| Compound | Symmetry | Method | TCR at room temperature [% per K] | 77 K resistivity [uOhm cm] | ρ<sub>wire</sub> (8 nm, 300 K, best of three axes) [uOhm cm] | Current-weighted electron mean free path at room temperature [nm] | Drude momentum relaxation time at room temperature [fs] | Electron thermal conductivity k<sub>e</sub> at room temperature (WF law) [W/(m·K)] |
|---|---|---|---|---|---|---|---|---|
| CuInSn | F-43m | PBEsol with spin–orbit coupling | 0.35 | 1.5 | 16 | 14 | 11 | 95 |